DFT results

1. atomic Cl adsorbed on α-cristobalite SiO2(101) with 4.9 Si-H per nm², coverage 0.61 per nm²: HSE06-D3//r²SCAN+rVV10 (remark: not checked against measurements; at best metastable, as a reacted form is lower in r2SCAN+rVV10) adsorption energy, negative when adsorption is favourable -0.56 eV, energy of adsorption from half an isolated Cl2 molecule 0.75 eV
2. O3 adsorbed on the hydroxylated bixbyite Y2O3 (111) surface (3.1 bridging OH nm⁻²), undissociated, 0.52 molecules/nm²: HSE06-D3//r²SCAN+rVV10 (remark: not checked against measurements; the gap nearly closes, so it's sensitive to the cell and method) adsorption energy, negative when adsorption is favourable -1.09 eV
3. SiMe3(OMe) adsorbed on bare anatase TiO2(101), undissociated, 0.86 molecules/nm²: HSE06-D3//r²SCAN+rVV10 (remark: not checked against measurements) adsorption energy, negative when adsorption is favourable -1.22 eV
4. CF4 adsorption complex on clean Ru(0001), undissociated, 0.99 molecules/nm²: vdW-DF2 (remark: the same calculation in r2SCAN+rVV10 missed its lab check) adsorption energy, negative when adsorption is favourable -0.17 eV
5. BMe3 adsorbed on hydroxylated monoclinic ZrO2(-111), with 4.5 bridging OH per nm², undissociated, 0.75 molecules/nm²: HSE06-D3//r²SCAN+rVV10 (remark: not checked against measurements; a bond of the surface opens) adsorption energy, negative when adsorption is favourable -1.18 eV
6. aniline adsorbed on Si(100)-(2×1), with one H on each dimer atom, undissociated, 0.85 molecules/nm²: r²SCAN+rVV10 (remark: not checked against measurements) adsorption energy, negative when adsorption is favourable -0.38 eV
7. Al(CH3)3* on Al/Ni-terminated NiAl(110) precovered with 4.3 CO/nm², slab area 0.94 × 10⁻¹⁴ cm² per cell: RPBE//rev-vdW-DF2 (remark: the same calculation in rev-vdW-DF2 missed its lab check on clean surfaces) surface binding energy of the adsorbate, E_b (negative if bound) 0.42 eV, adsorption energy penalty vs. the clean surface (positive = weaker binding) 0.37 eV
8. COS adsorbed on bare Cu(111), coverage 1.14 per nm², intact: rev-vdW-DF2 (remark: the same calculation in r2SCAN+rVV10 missed its lab check; at best metastable, as a reacted form is lower in r2SCAN+rVV10) adsorption energy, negative when adsorption is favourable -0.28 eV
9. Al(C2H5)3 on Al-terminated γ-TiAl(110): r²SCAN+rVV10//rev-vdW-DF2 (remark: the same calculation in rev-vdW-DF2 missed its lab check; some starts fell apart, so it may be short-lived; the slab's lower magnetic state isn't used) surface binding energy of the adsorbate, E_b (negative if bound) -1.34 eV, formation energy with Al(s), CH4(g) and H2(g) as reference states 3.54 eV
10. CH2 adsorbed on bare W(110), coverage 0.88 per nm², intact: rev-vdW-DF2 (remark: the same calculation in r2SCAN+rVV10 missed its lab check) adsorption energy, negative when adsorption is favourable -5.08 eV
11. RhF4/Rh(111): r²SCAN+rVV10//rev-vdW-DF2 (remark: the same calculation in rev-vdW-DF2 missed its lab check; the slab's lower magnetic state isn't used) surface binding energy of the adsorbate, E_b (negative if bound) -4.57 eV, formation energy with Rh(s), HF(g) and H2(g) as reference states 0.30 eV
12. HfCl4 adsorbed on bare diamond(100), with symmetric dimers (2×1), coverage 0.99 per nm², intact: r²SCAN+rVV10 (remark: this method missed its lab check; a lower magnetic state wasn't used) adsorption energy, negative when adsorption is favourable -1.62 eV
13. CO adsorbed on the Si-terminated Mo5Si3(110) surface: r²SCAN+rVV10//rev-vdW-DF2 (remark: the same calculation in rev-vdW-DF2 missed its lab check) surface binding energy of the adsorbate, E_b (negative if bound) -1.72 eV, ΔE_form with CH4, H2O and H2 gases as the energy reference 1.36 eV
14. SiCl3OCH3 adsorbed on Si-terminated NbSi2(10-12): optB88-vdW//rev-vdW-DF2 (remark: the same calculation in rev-vdW-DF2 missed its lab check) surface binding energy of the adsorbate, E_b (negative if bound) -0.63 eV, formation energy with respect to gaseous CH4, H2O, SiH4, HCl and H2 -2.98 eV
15. adsorbed cyclo[CH(SiCl3)CHCHCHCH] on the Si-terminated PtSi(011) surface (axes b < a < c): optB88-vdW//rev-vdW-DF2 (remark: the same calculation in rev-vdW-DF2 missed its lab check) surface binding energy of the adsorbate, E_b (negative if bound) -2.20 eV, reaction energy of formation from gaseous HCl, SiH4, CH4 and H2 1.12 eV
16. CH3F adsorbed on Si-terminated Mo3Si(110): r²SCAN+rVV10//rev-vdW-DF2 (remark: the same calculation in rev-vdW-DF2 missed its lab check) surface binding energy of the adsorbate, E_b (negative if bound) -0.40 eV, ΔE_form with CH4, HF and H2 gases as the energy reference 0.81 eV
17. CH3C(CH3)NH adsorbed on the N/Ti-terminated TiN(100) surface: RPBE//rev-vdW-DF2 (remark: the same calculation in rev-vdW-DF2 missed its lab check) surface binding energy of the adsorbate, E_b (negative if bound) -0.27 eV, ΔE_form with CH4, NH3 and H2 gases as the energy reference 3.21 eV
18. SiMe3(OMe) adsorbed on β-Si3N4(0001) with 6.0 F and 6.0 NH per nm², undissociated, 0.67 molecules/nm²: CCSD(T)-corrected RPA+rSE//r²SCAN+rVV10 (remark: not checked against measurements) adsorption energy, negative when adsorption is favourable -0.42 eV
19. CH2CO/Mo(111): r²SCAN+rVV10//rev-vdW-DF2 (remark: the same calculation in rev-vdW-DF2 missed its lab check) surface binding energy of the adsorbate, E_b (negative if bound) -2.92 eV, ΔE_form with CH4, H2O and H2 gases as the energy reference 1.37 eV
20. atomic H adsorbed on hydroxylated rutile SnO2(110), with 4.7 terminal OH and 4.7 bridging OH per nm², adsorbate loading of 0.78 per nm²: RPBE-D3//r²SCAN+rVV10 (remark: not checked against measurements; a self-trapped state could be lower; the gap nearly closes, so it's sensitive to the cell and method; depends on the slab's thickness; a bond of the surface opens) adsorption energy, negative when adsorption is favourable -2.75 eV, energy of adsorption from half an isolated H2 molecule -0.46 eV
21. SiHBr3 surface species on tetragonal MoSi2(110) with Mo and Si in the outermost layer: optB88-vdW//rev-vdW-DF2 (remark: the same calculation in rev-vdW-DF2 missed its lab check) surface binding energy of the adsorbate, E_b (negative if bound) -2.43 eV, ΔE_form with HBr, SiH4 and H2 gases as the energy reference -4.79 eV
22. SnI4 adsorbed on the hydroxylated α-Al2O3 (0001) surface (15.3 bridging OH nm⁻²), undissociated, 0.73 molecules/nm²: RPBE-D3//r²SCAN+rVV10 (remark: not checked against measurements) adsorption energy, negative when adsorption is favourable -0.76 eV
23. MgCp2 adsorbed on fluorinated monoclinic HfO2(001), with 7.6 bridging F per nm², coverage 0.95 per nm², intact: ωB97M-V//r²SCAN+rVV10 (remark: not checked against measurements; partly dissociated, with a bond stretched by over 18%; one of several forms of this termination; the surface is metastable, as it has a lower form) adsorption energy, negative when adsorption is favourable -1.72 eV
24. CH3F adsorbed on the Al-terminated Al3Ta(110) surface: rev-vdW-DF2 (remark: this method missed its lab check) surface binding energy of the adsorbate, E_b (negative if bound) -0.27 eV, ΔE_form with CH4, HF and H2 gases as the energy reference 0.84 eV